Simulation summary

Be$_4$Ga$_2$Ge$_2$Si$_3$Th$_5$(151) slab (Cmcm) by r²SCAN => E$_{vac}$ − E$_F$ 3.6 eV
Cr$_3$GaW$_2$(10$\bar{1}$2) slab (P$\bar{3}$m1) by r²SCAN => E$_{vac}$ − E$_F$ 3.9 eV
Ag$_{15}$Ge$_2$N$_{32}$P$_{15}$(100) slab (I$\bar{4}$) by r²SCAN => E$_{vac}$ − E$_F$ 5.6 eV
B2 CoGa(221) slab (Pm$\bar{3}$m) by r²SCAN => E$_{vac}$ − E$_F$ 4.6 eV
Pt$_5$Si$_3$(041) slab (Pbam) by r²SCAN => E$_{vac}$ − E$_F$ 5.1 eV
Ta2NbRu (Fm-3m), (331) surface by r²SCAN => E$_{vac}$ − E$_F$ 4.1 eV
Ba$_2$Pt(010) slab (Pnma) by r²SCAN+rVV10 => E$_{vac}$ − E$_F$ 2.4 eV
GaMn$_2$Ni$_3$(116) slab (I4/mmm) by r²SCAN => E$_{vac}$ − E$_F$ 4.7 eV
CaGa$_2$Pd$_2$(103) slab (I4/mmm) by r²SCAN => E$_{vac}$ − E$_F$ 3.9 eV
PdY$_2$(112) slab (Pnma) by r²SCAN => E$_{vac}$ − E$_F$ 3.3 eV
Pd$_2$SiY(201) slab (Pnma) by GGA-PBEsol => E$_{vac}$ − E$_F$ 3.9 eV
Cu6AuO8 (Immm), (100) surface by r²SCAN => E$_{vac}$ − E$_F$ 5.1 eV
AcCoSi$_3$(100) slab (I4mm), nonmagnetic calculation by r²SCAN => E$_{vac}$ − E$_F$ 3.6 eV
LiIr3Ge2 (Pnma), (114) surface by r²SCAN => E$_{vac}$ − E$_F$ 4.2 eV
L21 MnPbRh$_2$(211) slab by r²SCAN => E$_{vac}$ − E$_F$ 4.2 eV
CRe$_2$Ta$_3$(211) slab (P4$_1$32) by r²SCAN => E$_{vac}$ − E$_F$ 4.2 eV
WRu3 (P63/mmc), (10-13) surface by r²SCAN => E$_{vac}$ − E$_F$ 4.5 eV
Ti2CN (R-3m), (10-14) surface by r²SCAN => E$_{vac}$ − E$_F$ 3.4 eV
Al$_3$CoScZr(10$\bar{1}$0) slab (P$\bar{3}$m1) by r²SCAN => E$_{vac}$ − E$_F$ 3.6 eV
InNdNi$_4$(100) slab (F$\bar{4}$3m), nonmagnetic calculation by r²SCAN => E$_{vac}$ − E$_F$ 3.0 eV
BiPt(001) slab (Pmma) by optB86b-vdW => E$_{vac}$ − E$_F$ 4.2 eV
As$_8$GeTi$_9$(11$\bar{2}$0) slab (P$\bar{6}$m2) by r²SCAN+rVV10 => E$_{vac}$ − E$_F$ 4.6 eV
AlPtTa(110) slab (F$\bar{4}$3m) by r²SCAN => E$_{vac}$ − E$_F$ 4.4 eV
BaLa2BC2O (Cmcm), (100) surface by r²SCAN => E$_{vac}$ − E$_F$ 1.7 eV
pyrite N$_2$Pt(100) slab by r²SCAN => E$_{vac}$ − E$_F$ 4.9 eV
Cr$_2$Ta(331) slab (Fd$\bar{3}$m), nonmagnetic calculation by r²SCAN => E$_{vac}$ − E$_F$ 4.1 eV
Hf$_2$Sc$_2$Si$_3$Zr(312) slab (Cmcm) by r²SCAN => E$_{vac}$ − E$_F$ 3.6 eV
AcAs$_2$Ni$_2$(100) slab (P4/nmm), nonmagnetic calculation by r²SCAN => E$_{vac}$ − E$_F$ 3.7 eV
Dy$_4$Ge$_6$Mg$_7$(31$\bar{4}$) slab (C2/m) by r²SCAN => E$_{vac}$ − E$_F$ 3.8 eV
CsCl-type CoHf(110) slab by r²SCAN => E$_{vac}$ − E$_F$ 4.1 eV
Pd$_9$Sc$_5$Sn$_4$Zn(120) slab (I$\bar{4}$) by r²SCAN => E$_{vac}$ − E$_F$ 4.0 eV
COZr$_2$(102) slab (I4$_1$/amd) by r²SCAN => E$_{vac}$ − E$_F$ 2.5 eV